r²SCAN gives ScNi4Al (Cmmm, orthorhombic) a density of 6.53 g/cm³, a cohesive energy of 4.84 eV/atom and a states at Fermi level of 0.51 per eV per atom.

r²SCAN+U (on a learned potential's structures, which DFT didn't relax again where its forces were small, with any size correction from that potential's own relaxations) gives MgVO3 (Cmcm, orthorhombic) a migration barrier for interstitial Cu along the easiest path of 0.225 eV.

LDA gives FeIn3 (P4_2/mnm, tetragonal) a formation energy of 0.01 eV/atom.

r²SCAN+rVV10 gives the (001) surface of Cu2CdGeTe3S (Cm, monoclinic) (remark: may be polar) a surface energy of 0.79 J/m2.

r²SCAN predicts that Ca3Mg7Pt4 (C2/m, monoclinic) has a density of 5.94 g/cm³, an energy above competing phases of 33 meV/atom, a cohesive energy of 3.64 eV/atom and a states at Fermi level of 0.38 per eV per atom.

r²SCAN predicts that HfIr3B4 (P6_3/m, hexagonal) has a density of 15.20 g/cm³, an energy above competing phases of 20 meV/atom, a cohesive energy of 7.12 eV/atom and a states at Fermi level of 0.29 per eV per atom.

r²SCAN predicts that Pd5In3 (Pbam, orthorhombic) has a net magnetic moment of 0.00 μB/atom.

NEVPT2 predicts that Na3PtIn3O8 (C2/m) has an energy of Cr³⁺'s ⁴T2 band of 2.219 eV and an energy of Cr³⁺'s ⁴T1(F) band of 3.27 eV.

r²SCAN+rVV10 gives the (10-10) surface of Nb2PtAl3 (P6_3/mmc, hexagonal) a surface energy of 2.34 J/m2.

r²SCAN predicts that Y16FeSe15S16 (P1) (remark: the magnetic order is undecided) has a net magnetic moment of 0.06 μB/atom.

r²SCAN gives Ca2TiIrO6 (P2_1/c, monoclinic) a bulk modulus of 195 GPa.

r²SCAN+rVV10, with faces that a learned potential relaxed and DFT didn't predicts that Hf3Ni3Sb4 (I-43d, cubic) has a formation energy of a 5 nm particle, from slabs that a learned potential relaxed and DFT didn't of -0.395 eV per atom.

derived from HSE06, and from the study of doping limits (r²SCAN, against HSE06's band edges) gives Ag2BeSiTe4 (I-4, tetragonal) a span between the two doping limits of 0.86 eV.

the study of a defect in HSE06 (with r²SCAN+rVV10's lattice and size correction) predicts that V on Zr's site in ZrSe2 (P-3m1) has a defect's acceptor level by HSE06, above the valence-band top of 0.01 eV and a defect's deepest level by HSE06, from the nearer band edge of 0.01 eV.

r²SCAN predicts that the (411) surface of Pd4Pt4Cd (I4/mmm) has a work function of 5.11 eV.

r²SCAN+rVV10 gives Bi3InTe6 (R-3m, rhombohedral) a net magnetic moment of 0.00 μB/atom.

r²SCAN gives Y5Al2O2 (Imma, orthorhombic) a formation energy of -1.56 eV/atom.

r²SCAN gives perovskite YFeO3 a bulk modulus of 193 GPa.

PBEsol gives the (101) surface of ZrPtSi (Pnma) a surface energy of 2.32 J/m2.

a search for surface states (r²SCAN) predicts that ZrCuSiAs-type LaZnAsO (P4/nmm, tetragonal) has a calculated reach of empty surface states into the gap of 0.00 eV, a calculated reach of filled surface states into the gap of 0.19 eV and a calculated part of the gap that surface states fill of 0.19 eV.

r²SCAN predicts that the (010) surface of Ga16Al16As31N (Fmm2, orthorhombic) has a surface energy of 0.76 J/m2.

r²SCAN gives LiRh2Sb (Fm-3m) a bulk modulus of 166 GPa.

r²SCAN predicts that Hf3ZrO (Cm, monoclinic) has a shear modulus of 64 GPa and a Young's modulus of 166 GPa.

r²SCAN predicts that the (102) surface of Er2B4C (Immm, orthorhombic) has a work function of 3.21 eV.